DFT results

crystal	symmetry	system	functional	remark	formation energy [eV]
CsRbAuP (cesium rubidium gold phosphide)	Ama2	neutral helium interstitial (He$_{\mathrm{i}}$), 32 atoms per supercell, pure elements as reference	r2SCAN	-	0.57
BeGePAs	I212121	neutral Be-on-As antisite, 64-atom cell, from the pure elements	SOGGA	doubtful: it includes the strain energy of another functional's geometry	2.98
ordered Cs$_{0.5}$Rb$_{0.5}$MgBi	P4mm	neutral rubidium antisite on the cesium site (Rb$_{\mathrm{Cs}}$), 48 atoms per supercell, pure elements as reference	PBEsol	-	0.07
HfZrSe3Te	C2/m	neutral Se vacancy (next to 2 Hf and 1 Zr), 36-atom cell, from the pure elements	r2SCAN+D3(BJ)	-	3.41
ordered Hg$_{0.25}$Zn$_{0.75}$Te	Pmm2	neutral fluorine interstitial (F$_{\mathrm{i}}$), 32 atoms per supercell, pure elements as reference	PET-MAD-S 1.6 (machine-learned potential)	-	-2.11
Ga8PAs4Sb3	Cm	neutral Ga vacancy (site 5 of 8), 32-atom cell, from the pure elements	r2SCAN+D3(BJ)	doubtful	2.64
YInAl$_6$N$_8$ (yttrium indium aluminum nitride)	Pm	neutral missing aluminum atom (v$_{\mathrm{Al}}$) (site 2 of 6), 32 atoms per supercell, pure elements as reference	SevenNet-0+D3(BJ) (machine-learned potential)	-	8.47
Ti3S4Se2	P3m1	neutral S vacancy (site 4 of 4), 36-atom cell, from the pure elements	optB88-vdW	doubtful: it includes the strain energy of another functional's geometry	3.26
CaY3Ag4	P4/mmm	neutral Ag-on-Y antisite (site 2 of 3), 32-atom cell, from the pure elements	PET-OMat-S (machine-learned potential)	-	0.96
Ba$_2$Pt$_3$PdGe$_4$ (barium platinum palladium germanide)	P$\bar{4}$m2	neutral missing germanium atom (v$_{\mathrm{Ge}}$) (site 3 of 3), 30 atoms per supercell, pure elements as reference	r2SCAN	-	1.14
V-Mo compound VMo$_2$	I4/mmm	neutral hydrogen interstitial (H$_{\mathrm{i}}$), Mo-rich limit, 27-atom supercell	PBEsol	-	0.04
KTiS2	R3m	neutral S vacancy (site 2 of 2), 28-atom cell, from the pure elements	PBEsol	-	3.49